First-principles data

a-ZrO₂ with an AlTc overlayer
functional: r2SCAN
remark: a learned potential made the glass; this method failed a lab check: effective work function on HfO₂
EWF: 3.928 eV

Bi(01-12) [R-3m]/ZrO₂(11-1) [P2₁/c]
functional: r2SCAN+rVV10 with HSE06 band edges
remark: this method failed a lab check: a barrier's change between two metals on one substrate
Schottky barrier Φn: 1.44 eV
Schottky barrier Φp: 3.77 eV

Ta₂AlC contact to CdTe(110)
functional: r2SCAN with HSE06 band edges
remark: this method failed its lab check
Schottky barrier Φn: -0.47 eV
Schottky barrier Φp: 1.71 eV

B in place of Si at the interface of TiN(111) on 4H-SiC(0001), 0.76×10¹⁴ per cm²
functional: r2SCAN
remark: the reference site may not be converged; an idealized interface; this method failed its lab check on Si and Ge
E_interface − E_bulk(4H-SiC) of the dopant: -0.31 eV

Ag₂F(10-10) [P-3m1]/CuSbS₂(001) [Pnma]
functional: r2SCAN+rVV10
shortest nearest-neighbour distance across the interface: 2.17 angstrom
interfacial dipole: 0.61 eV

Pnnm Pd2B(010) on Pnnm RuSb2(101)
functional: r2SCAN+rVV10 with HSE06 band edges
remark: this method failed a lab check: a barrier's change between two metals on one substrate
Schottky barrier Φn: 0.27 eV
Schottky barrier Φp: 0.25 eV

AlₓGa₁₋ₓAs (x = 0.75)/AlAs heterostructure on a (001) GaAs substrate
functional: HSE06+SOC
conduction-band edge of the second layer above that of the first layer: -0.142 eV
valence-band edge of the first layer above that of the second layer: 0.153 eV
calculated band gap of the first layer: 1.961 eV
calculated band gap of the second layer: 1.971 eV

ErSb on Ga2AsP(001)
functional: r2SCAN
interface energy: 0.45 J/m²

NbAl₃ contact to Ge(110)
functional: r2SCAN with HSE06 band edges
remark: this method failed its lab check
Schottky barrier Φn: 0.48 eV
Schottky barrier Φp: 0.18 eV

AgGaS₂(101) [I-42d] deposited on CuGaSe₂(101) [I-42d]
functional: HSE06
remark: not checked against measurements
valence-band edge of the film above that of the substrate: -0.89 eV
conduction-band edge of the film above that of the substrate: 0.01 eV

HfO₂(110) [Fm-3m]/Si₂N₂O(110) [Cmc2₁]
functional: r2SCAN+rVV10
ideal work of separation (W_sep): 2.81 J/m²
shortest nearest-neighbour distance across the interface: 1.63 angstrom
interfacial dipole: -1.05 eV

TiO₂(112) [I4₁/amd] deposited on AlAs(110) [F-43m]
functional: r2SCAN+rVV10 with HSE06 band edges
valence-band edge of the film above that of the substrate: -3.13 eV
conduction-band edge of the film above that of the substrate: -1.52 eV

Ti2N on GaN(10-10)
functional: r2SCAN
interface energy: -1.27 J/m²

Ni2Si on In2AsP(001)
functional: r2SCAN
interface energy: 1.29 J/m²

Ni in place of Ti at the interface of TiC(111) on 4H-SiC(0001), 3.05×10¹⁴ per cm²
functional: HSE06
remark: the cell has a built-in field; a lone dopant may differ; an idealized interface; the same calculation in r2SCAN failed its lab check on Si and Ge
electron Schottky barrier height: 1.05 eV
p-type SBH: 2.09 eV

CaF₂(110) (fluorite structure)/Ni(111) interface
functional: r2SCAN+rVV10
interfacial separation: 2.28 angstrom